First-principles data

r2SCAN+rVV10 gives Cu/Nb(2 ML)/Mo(110) (single adatom, pseudomorphic film) (remark: the added element's arrangement is assumed) a nearest Nb neighbor distance at the minimum-energy binding site of 2.57 Å, a height above the topmost atom of the clean surface at the most stable adsorption site of 1.99 Å, an atoms-in-molecules (AIM) charge at the lowest-energy site of -0.41 e and a magnitude of the Hirshfeld atomic spin population N↑ − N↓ of the adatom at the minimum-energy site of 0.00 μ_B.

r2SCAN+rVV10 gives a molybdenum adatom on niobium (110) a nearest Nb neighbor distance at the minimum-energy binding site of 2.40 Å, a height above the topmost atom of the clean surface at the most stable adsorption site of 1.63 Å, an atoms-in-molecules (AIM) charge at the lowest-energy site of -0.50 e and a magnitude of the Hirshfeld atomic spin population N↑ − N↓ of the adatom at the minimum-energy site of 0.00 μ_B.

r2SCAN+rVV10 predicts that a single adsorbed niobium atom on a pseudomorphic niobium double layer supported on W(110) (remark: functionals disagree on its spin; the added element's arrangement is assumed) has a nearest Nb neighbor distance in the transition-state geometry of the most favorable hop of 2.52 Å, a z_TS − z_top(clean) for the lowest-barrier hop of 1.96 Å, a net Bader charge at the saddle point of the lowest-energy hopping path of -0.01 e and a Hirshfeld spin moment (absolute value) of the diffusing adatom at the top of the lowest hopping barrier of 1.65 μ_B.

r2SCAN+rVV10 predicts that a single W adatom on 1 ML pseudomorphic Nb/Ta(110) (remark: the added element's arrangement is assumed) has a nearest Nb neighbor distance in the transition-state geometry of the most favorable hop of 2.38 Å, a z_TS − z_top(clean) for the lowest-barrier hop of 1.75 Å, a net Bader charge at the saddle point of the lowest-energy hopping path of -0.58 e and a Hirshfeld spin moment (absolute value) of the diffusing adatom at the top of the lowest hopping barrier of 0.00 μ_B.